First-principles data

- TaNbC2 (space group R-3m), +2.25% uniaxial strain along [0001]: MACE-MPA-0 (machine-learned potential) lowest ω_opt(Γ) (< 0 if imaginary) 89.47 cm^-1
- NaTa3O8 (space group Pmmn, orthorhombic): SevenNet-0+D3(BJ) (machine-learned potential) E_f -2.8 eV per atom
- Mn3Co3AsP2 (space group P-62m), +2.25% shear strain between [1-100] and [11-20]: PW91 calculated bandgap 0.0 eV
- YIn4N5 (space group I4/m, tetragonal), +1.5% biaxial strain in (001), no Poisson relaxation: PET-MAD-S 1.6 (machine-learned potential) energy relative to the unstrained structure 6.615 meV/atom, ⟨σ_∥⟩ (tension positive) 5.210 GPa
- LuYTa2O8 (space group C2), on the lattice of ScYTa2O8: HSE03 calculated lowest direct bandgap 5.549 eV
- ordered In0.75Ga0.25 (space group Cmmm, orthorhombic), -4.5% biaxial strain in (100), no Poisson relaxation: r²SCAN (remark: doubtful) ⟨v_F⟩ 11.99 10⁵ m/s, energy relative to the unstrained structure 38.33 meV/atom
- Fe2Co2PtNi7 (space group Pmm2, orthorhombic), biaxially strained by +3% in the (001) plane: EAM (force field) cell volume per atom 11 Å³/atom
- ScIn2AlO6 (space group P-6m2, hexagonal): GGA-PBE E_f -2.4 eV per atom